According to DFT-r2SCAN, TlLa2InO6 (space group P2_1/c, no. 14) has a shortest In–O distance of 2.15 Å, a shortest Tl–O distance of 2.25 Å and a shortest La–O distance of 2.37 Å.
At the r2SCAN+rVV10 level, C16H11NO (space group P-1, no. 2) shows an electron occupation of the 2p subshell per nitrogen atom of 3.5 and an occupied N 2p band centre relative to the VBM of -4.07 eV.